Simulation summary

According to HSE06, SrFe2IrO6(O2) [P-1] has a magnitude of the largest Fe magnetic moment within atomic spheres of 3.85 μB and a magnitude of the largest Ir magnetic moment within atomic spheres of 1.10 μB.

According to r²SCAN, Ga9Ru2Ca3 [Immm] has a reflectivity at 450 nm of 51 %, a reflectivity at 550 nm of 51 %, a reflectivity at 633 nm of 52 % and a reflectivity at 650 nm of 51 %.

At the r2SCAN+rVV10 level, C8H20AlN3 [P-1] shows a main component V_zz of the EFG tensor at Al of 5.11 ×10²¹ V/m², an Al-site field-gradient asymmetry parameter of 0.38, a size of the Al NMR quadrupolar coupling C_Q of 18.1 MHz and a highest Al NQR frequency of 5.29 MHz.

At the r2SCAN + spin-orbit coupling level, HgB2F6 [C2/c] shows a r2SCAN band gap with spin-orbit coupling of 3.43 eV.